gaseous HfCl3(hmds), name: (bis(trimethylsilyl)amido)trichlorohafnium; ωB97X-D3(BJ); max. bond angle Cl-Hf-N: 114 deg